| Formula | System | Functional | Remark | Lower bound on the transition state's imaginary frequency [cm-1] |
|---|---|---|---|---|
| bare (1-102)-oriented α-Al2O3 surface | etch step PF3(g) → F (on 1 Al) + PF2 (on 2 Al and 1 O) (PF3 breaking its P-F bond), cell area 1.22 nm² | r²SCAN+rVV10 | the saddle covers only a later part of the step; so low a frequency is only rough | 48 |
| clean c(4×4)β surface of AlAs(001) | reaction GaCl3(g) → GaCl2* + Cl* (dissociative adsorption) at the two atoms of one dimer (bare As and bare As), the block's centre dimer, cell area 1.28 nm² | r²SCAN+rVV10 | so low a frequency is only rough | 81 |
| α-cristobalite SiO2(101) slab with 4.9 single Si–OH groups per square nanometer of surface | reaction O-SiH2(NHtBu)* + H2O2 → O-SiH(NHtBu)(OH)* + H2O (oxidant's insertion; following O-H* + SiH2(NHtBu)2 → O-SiH2(NHtBu)* + tBuNH2; the grafted Si is bonded to one O of the surface), cell area 1.63 nm² | r²SCAN+rVV10 | - | 489 |
| bare HfO2(-111) (monoclinic) | reaction InMe2* → InMe* + Me* (further dissociation; following InMe3 → InMe2* + Me*; the grafted In is bonded to two O of the surface), cell area 1.31 nm² | r²SCAN+rVV10 | so low a frequency is only rough | 114 |
| Ge(100)-2×1 with the dangling bond of every dimer atom saturated by one Br | etch step (*Ge)GeBr3 + HBr(g) → *GeH + GeBr4(g) (HBr breaking the last Ge-Ge back bond; once the site has reacted with 2 HBr), cell area 1.28 nm² | r²SCAN+rVV10 | includes the strain of a crowded layer; the saddle covers only a later part of the step; so low a frequency is only rough | 145 |